{"compound": "aqueous-phase reaction of OH⁻ with SiH(SiH3)2-SiH3 (Si cluster model) that breaks the Si-Si bond", "system": "3 additional explicit water molecules, 1 M etchant, associative mechanism", "method": "r2SCAN-D4/SMD//B3LYP-D4", "remark": "this method missed its lab check", "Gibbs energy barrier at 25 °C (largest rise from the reactants or any minimum reached first) [kJ/mol]": 67.7, "log10 of the Eyring rate per bond in s⁻¹ (25 °C, 1 mol/L of etchant)": 0.9}
{"compound": "Si–C scission (cluster: SiF3-CH3, model for: low-k OSG, etchant: aq. HF2⁻)", "system": "1 further explicit water, etchant at 1 mol/L, an alternative to the lowest path found, associative path", "method": "ωB97M-V/C-PCM//B3LYP-D4", "remark": "this method missed its lab check; with so few waters the separated reactants lie too high, so the etchant seems too reactive", "Gibbs energy barrier at 25 °C (largest rise from the reactants or any minimum reached first) [kJ/mol]": 137.8}
{"compound": "HF2⁻-mediated Hf–O bond cleavage in the HfF3-OSi(OH)3 cluster model of hafnium silicate in aqueous solution", "system": "extra explicit H2O: 3, etchant: 1 mol/L, path: alternative to lowest found, mechanism: metal binds incoming group first", "method": "ωB97M-V/C-PCM//B3LYP-D4", "remark": "this method missed its lab check; the metal has fewer neighbors than in many solids, so may react far more easily than its film; the metal may hold too few waters; ωB97M-V's barriers on metals are below measured ones; forms with a further bridge, which can be much lower, were left out", "Gibbs energy barrier at 25 °C (largest rise from the reactants or any minimum reached first) [kJ/mol]": 59.2}
{"compound": "Si nitride Si-N scission by NH3 (Si(OH)3-N(SiH3)2 cluster, aqueous phase)", "system": "3 additional explicit water molecules, 1 M etchant, associative mechanism", "method": "PBE0-D3(BJ)/SMD//B3LYP-D4", "remark": "this method missed its lab check; ωB97M-V's Si-N barriers are far below those from measured etch rates", "Gibbs energy barrier at 25 °C (largest rise from the reactants or any minimum reached first) [kJ/mol]": 113.2, "log10 of the Eyring rate per bond in s⁻¹ (25 °C, 1 mol/L of etchant)": -7.0}
{"compound": "OH⁻ attack on a Sn(OH)3-OSn(OH)3 cluster representing SnO2 with Sn–O bond rupture in aqueous medium", "system": "4 extra explicit H2O, [etchant] = 1 M, hydrolysis pathway", "method": "ωB97M-V/C-PCM//B3LYP-D4", "remark": "this method missed its lab check; the metal has fewer neighbors than in many solids, so may react far more easily than its film; the metal may hold too few waters; ωB97M-V's barriers on metals are below measured ones; forms with a further bridge, which can be much lower, were left out", "Gibbs energy barrier at 25 °C (largest rise from the reactants or any minimum reached first) [kJ/mol]": 47.1, "log10 of the Eyring rate per bond in s⁻¹ (25 °C, 1 mol/L of etchant)": 4.5}
{"compound": "silicon nitride wet-etch step in which aqueous H3O⁺ breaks the Si-N bond of the model cluster Si(NH2)2F-N(SiH3)2 by acid hydrolysis", "system": "3 additional explicit water molecules, 1 M etchant, associative mechanism", "method": "PBE0-D3(BJ)/SMD//B3LYP-D4", "remark": "this method missed its lab check; probably overstates the barrier, as another protonated group would leave first; ωB97M-V's Si-N barriers are far below those from measured etch rates", "Gibbs energy barrier at 25 °C (largest rise from the reactants or any minimum reached first) [kJ/mol]": 45.1, "log10 of the Eyring rate per bond in s⁻¹ (25 °C, 1 mol/L of etchant)": 4.9}
{"compound": "aqueous-phase reaction of H2O with SiH2(OH)-SiH2OH (Si cluster model) that breaks the Si-Si bond", "system": "associative reaction in pure water with 3 more waters included explicitly, alternative to the lowest route found", "method": "ωB97M-V/SMD//B3LYP-D4", "remark": "this method missed its lab check", "Gibbs energy barrier at 25 °C (largest rise from the reactants or any minimum reached first) [kJ/mol]": 110.1}
{"compound": "aqueous oxidation of the Si-H bond of Si-H at a corner of a ten-atom cage cut from silicon and capped with H, as on a (111) face (a cluster model of silicon) by H2O2", "system": "3 more waters included explicitly, 1 mol dm⁻³ etchant, oxidation proceeds stepwise", "method": "r2SCAN-D4/SMD//B3LYP-D4", "remark": "this method missed its lab check", "Gibbs energy barrier at 25 °C (largest rise from the reactants or any minimum reached first) [kJ/mol]": 102.8, "log10 of the Eyring rate per bond in s⁻¹ (25 °C, 1 mol/L of etchant)": -5.2}
{"compound": "reaction of H2SO4 with Zr(OH)3–OZr(OH)3 (model compound for ZrO2) that cleaves the Zr–O linkage in aqueous solution", "system": "1 M pre-complexed etchant, +3 explicit H2O, new metal-ligand bond forms first", "method": "ωB97M-V/C-PCM//B3LYP-D4", "remark": "this method missed its lab check; the metal has fewer neighbors than in many solids, so may react far more easily than its film; the metal may hold too few waters; ωB97M-V's barriers on metals are below measured ones; forms with a further bridge, which can be much lower, were left out", "Gibbs energy barrier at 25 °C (largest rise from the reactants or any minimum reached first) [kJ/mol]": 77.3, "log10 of the Eyring rate per bond in s⁻¹ (25 °C, 1 mol/L of preassociated etchant)": -0.7}
{"compound": "reaction of the F⁻ ion with SiH(SiH3)2-H (a cluster model of Si) in water that breaks the Si-H bond", "system": "4 additional explicit water molecules, 1 M etchant, associative mechanism", "method": "DLPNO-CCSD(T)/CBS//B3LYP-D4 plus ωB97M-V/SMD solvation", "remark": "this method missed its lab check", "Gibbs energy barrier at 25 °C (largest rise from the reactants or any minimum reached first) [kJ/mol]": 123.2, "log10 of the Eyring rate per bond in s⁻¹ (25 °C, 1 mol/L of etchant)": -8.8}
{"compound": "H2PO4⁻-assisted reaction Si(OH)F2-OSiH3 + H2O (aq, Si-O cleavage, SiO2 cluster model)", "system": "3 additional explicit water molecules, 1 M etchant, associative mechanism", "method": "PBE0-D3(BJ)/SMD//B3LYP-D4", "remark": "this method missed its lab check", "Gibbs energy barrier at 25 °C (largest rise from the reactants or any minimum reached first) [kJ/mol]": 35.0, "log10 of the Eyring rate per bond in s⁻¹ (25 °C, 1 mol/L of etchant)": 6.7}
{"compound": "aqueous cleavage of the Si-C bond of SiF-CH2 at a corner of the cage Si4(CH2)6, whose other corners bear H (a cluster model of SiC) by acid hydrolysis with H3O⁺", "system": "3 additional explicit water molecules, 1 M etchant, direct pathway without an adduct, not the lowest path found", "method": "r2SCAN-D4/SMD//B3LYP-D4", "remark": "this method missed its lab check; rough, as a constrained structure stands in for a saddle; probably too high, as the hydronium must stay beside the bond", "Gibbs energy barrier at 25 °C (largest rise from the reactants or any minimum reached first) [kJ/mol]": 189.9}
{"compound": "hydrolytic scission of the Si–N linkage of Si(OSiH3)2(NH2)-NHSiH3, a molecular model of silicon oxynitride, facilitated by H3PO4 in aqueous medium", "system": "3 additional explicit water molecules, 1 M etchant, associative mechanism", "method": "PBE0-D3(BJ)/SMD//B3LYP-D4", "remark": "this method missed its lab check; probably overstates the barrier, as another protonated group would leave first; ωB97M-V's Si-N barriers are far below those from measured etch rates", "Gibbs energy barrier at 25 °C (largest rise from the reactants or any minimum reached first) [kJ/mol]": 36.3, "log10 of the Eyring rate per bond in s⁻¹ (25 °C, 1 mol/L of etchant)": 6.4}
{"compound": "oxidation of the Ga–As bond in Ga(OH)2(H2O)-AsH2 (a cluster model of GaAs) by aqueous H2O2 in the presence of H3O⁺", "system": "3 additional explicit water molecules, 1 M preassociated etchant, stepwise oxidation", "method": "ωB97M-V/SMD//B3LYP-D4", "remark": "this method missed its lab check; B3LYP-D4 and ωB97M-V disagree, so the saddle may be misplaced; probably too high, as this functional overestimates saddles with a long O-O bond; the metal has fewer neighbors than in many solids, so may react far more easily than its film; the metal may hold too few waters; ωB97M-V's barriers on metals are below measured ones", "Gibbs energy barrier at 25 °C (largest rise from the reactants or any minimum reached first) [kJ/mol]": 121.3, "log10 of the Eyring rate per bond in s⁻¹ (25 °C, 1 mol/L of preassociated etchant)": -8.5}
{"compound": "Si-N bond breaking in silicon nitride (modeled by the cluster Si(NH2)3-N(SiH3)2) by an aqueous HF/HOAc etchant", "system": "reactants plus 3 explicit H2O, preformed etchant complex conc. 1 M, associative mechanism", "method": "LC-ωPBE-D3(BJ)/SMD//B3LYP-D4", "remark": "this method missed its lab check; probably overstates the barrier, as another protonated group would leave first; another path, with a much lower barrier, may be taken instead; ωB97M-V's Si-N barriers are far below those from measured etch rates", "Gibbs energy barrier at 25 °C (largest rise from the reactants or any minimum reached first, even off the path) [kJ/mol]": 88.2, "log10 of the Eyring rate per bond in s⁻¹ (25 °C, 1 mol/L of preassociated etchant)": -2.7}
{"compound": "aqueous-phase rupture of the Si–O linkage by H2O, facilitated by H3PO4, in titanium silicate modeled as the cluster Si(OH)3-OTi(OH)3", "system": "3 additional explicit water molecules, 1 M etchant, associative mechanism", "method": "ωB97M-V/SMD//B3LYP-D4", "remark": "this method missed its lab check; the metal has fewer neighbors than in many solids, so may react far more easily than its film; the metal may hold too few waters; forms with a further bridge, which can be much lower, were left out", "Gibbs energy barrier at 25 °C (largest rise from the reactants or any minimum reached first) [kJ/mol]": 86.5, "log10 of the Eyring rate per bond in s⁻¹ (25 °C, 1 mol/L of etchant)": -2.4}
{"compound": "reaction of OH⁻ with Si(OSiH3)3-GeH3 in water, breaking the Si–Ge bond (cluster model of native-oxide-covered SiGe)", "system": "3 additional explicit water molecules, 1 M etchant, associative mechanism", "method": "ωB97M-V/SMD//B3LYP-D4", "remark": "this method missed its lab check; ωB97M-V's barriers for Ge and SiGe are far above those from measured etch rates", "Gibbs energy barrier at 25 °C (largest rise from the reactants or any minimum reached first) [kJ/mol]": 43.9, "log10 of the Eyring rate per bond in s⁻¹ (25 °C, 1 mol/L of etchant)": 5.1, "log10 of the second-order Eyring rate constant per bond in L mol⁻¹ s⁻¹ (25 °C, dilute limit)": 5.1}
{"compound": "the aqueous cleavage of the Si-C bond of Si(CH3)3-CH3 (a cluster model of a low-k organosilicate) by water", "system": "3 further explicit waters, in pure water, an alternative to the lowest path found, direct path with no adduct", "method": "PBE0-D3(BJ)/SMD//B3LYP-D4", "remark": "this method missed its lab check", "Gibbs energy barrier at 25 °C (largest rise from the reactants or any minimum reached first) [kJ/mol]": 233.3}
{"compound": "aqueous oxidation of the Si-Si bond of SiH(GeH3)(SiH3)-SiH3 (a cluster model of SiGe) by HO2⁻", "system": "3 extra explicit H2O, [etchant] = 1 M, multistep oxidation, not the lowest path found", "method": "LC-ωPBE-D3(BJ)/SMD//B3LYP-D4", "remark": "this method missed its lab check", "Gibbs energy barrier at 25 °C (largest rise from the reactants or any minimum reached first) [kJ/mol]": 88.9}
{"compound": "nucleophilic cleavage of the Si–Si bond by HO2⁻(aq) (O–O intact) in the silicon model cluster Si(SiH3)(OH)2-SiH3", "system": "3 additional explicit water molecules, 1 M etchant, associative mechanism", "method": "ωB97M-V/C-PCM//B3LYP-D4", "remark": "this method missed its lab check", "Gibbs energy barrier at 25 °C (largest rise from the reactants or any minimum reached first) [kJ/mol]": 28.4, "log10 of the Eyring rate per bond in s⁻¹ (25 °C, 1 mol/L of etchant)": 7.8}
{"compound": "the aqueous cleavage of the Ge-H bond of GeH(SiH3)(OH)-H (a cluster model of SiGe) by F⁻", "system": "3 further explicit waters, etchant at 1 mol/L, an alternative to the lowest path found, associative path", "method": "ωB97M-V/C-PCM//B3LYP-D4", "remark": "this method missed its lab check; rough, as a constrained structure stands in for a saddle; ωB97M-V's barriers for Ge and SiGe are far above those from measured etch rates", "Gibbs energy barrier at 25 °C (largest rise from the reactants or any minimum reached first) [kJ/mol]": 138.3}
{"compound": "Si(SiH3)3-H + H2O2 reaction (aqueous Si-H oxidation, cluster model of Si)", "system": "3 more waters included explicitly, 1 mol dm⁻³ etchant, oxidation proceeds stepwise", "method": "ωB97M-V/SMD//B3LYP-D4", "remark": "this method missed its lab check", "Gibbs energy barrier at 25 °C (largest rise from the reactants or any minimum reached first) [kJ/mol]": 152.0, "log10 of the Eyring rate per bond in s⁻¹ (25 °C, 1 mol/L of etchant)": -13.8, "log10 of the second-order Eyring rate constant per bond in L mol⁻¹ s⁻¹ (25 °C, dilute limit)": -13.8}
{"compound": "aqueous-phase hydrolysis of the Ga-As linkage by water in the Ga(OH)2(H2O)-AsH2 cluster representing GaAs", "system": "model with 2 extra explicit waters, bond hydrolysis in pure water", "method": "r2SCAN-D4/SMD//B3LYP-D4", "remark": "this method missed its lab check; the metal has fewer neighbors than in many solids, so may react far more easily than its film; the metal may hold too few waters; ωB97M-V's barriers on metals are below measured ones", "Gibbs energy barrier at 25 °C (largest rise from the reactants or any minimum reached first) [kJ/mol]": 66.4, "log10 of the Eyring rate per bond in s⁻¹ (25 °C, in pure water)": 1.2}
{"compound": "Si–N bond cleavage in SiH(NH2)2-NHSiH3 (a cluster model of H-rich nitride or polysilazane) by HF2⁻ in aqueous solution", "system": "plus 3 explicit H2O, etchant conc. 1 M, proceeding associatively on a path other than the lowest found", "method": "PBE0-D3(BJ)/SMD//B3LYP-D4", "remark": "this method missed its lab check; ωB97M-V's Si-N barriers are far below those from measured etch rates", "Gibbs energy barrier at 25 °C (largest rise from the reactants or any minimum reached first) [kJ/mol]": 77.5}